We ran r2SCAN on In2AuLa3 (P4/mmm) and found that its computed band gap with spin-orbit coupling is 0.00 eV.